Formula & Symmetry & Theory & Result \\
\hline
Tl2Bi2US6 & C2/m & r2SCAN+rVV10 & electron mass (at 14° from the normal to the bc plane) 5.0 m_e; electron mass (at 14° from c) 7.5 m_e; electron mass (along b) 8.0 m_e \\
CuInTeO6 & P42nm & r2SCAN shifted to the HSE06 gap & calculated onset above band gap 0.30 eV; onset of direct absorption at 10 per μm 2.39 eV; direct absorption at 589 nm 0.00 per μm; efficiency of an ideal solar cell 0.5 μm thick by direct absorption 14.9 % \\
CaLaZn4 & Immm & r2SCAN & volume 22.3 Å³/atom \\
As2S3O12 & P21/c & r2SCAN+rVV10 & elastic constant (C11) 95.4 GPa; elastic constant (C12) 17.6 GPa; elastic constant (C13) 19.2 GPa; elastic constant (C22) 34.6 GPa; elastic constant (C23) 13.1 GPa; elastic constant (C33) 27.5 GPa \\
Mg4Cu2In3 & C2/m & r2SCAN & states at the Fermi level per eV per atom of its element (Cu 3d) 0.068; states at the Fermi level per eV per atom of its element (In 5s) 0.072; states at the Fermi level per eV per atom of its element (In 5p) 0.46 \\
Mg2PdCuGe2 & Ibam & r2SCAN & volume 17.1 Å³/atom \\
TaPd3Pt4 & I4/mmm & r2SCAN & mean Bader charge (Ta) 1.87 e; mean Bader charge (Pd) -0.03 e; mean Bader charge (Pt) -0.44 e \\
PdGeBi & C2/m & r2SCAN & formation energy -0.17 eV/atom \\
NaTlCaCl6 & P-31c & r2SCAN+rVV10 & field gradient Vzz (Na) 0.033 ×10²¹ V/m²; field gradient's asymmetry (Na) 0.00; quadrupole coupling size (Na) 0.083 MHz; highest NQR line (Na) 0.042 MHz; field gradient Vzz (Tl) 1.11 ×10²¹ V/m²; field gradient's asymmetry (Tl) 0.00 \\
LaZn4Si3 & P4/mmm & r2SCAN & formation energy -0.27 eV/atom \\
La6Ir3Sn & P21/m & r2SCAN & bulk modulus 58 GPa \\
Rb2PoBr2Cl4 & I4/m & r2SCAN+rVV10 & field gradient Vzz (Rb) -1.25 ×10²¹ V/m²; field gradient's asymmetry (Rb) 0.00; quadrupole coupling size (Rb) 4.04 MHz; highest NQR line (Rb) 2.02 MHz; field gradient Vzz (Po) -16.5 ×10²¹ V/m²; field gradient's asymmetry (Po) 0.00 \\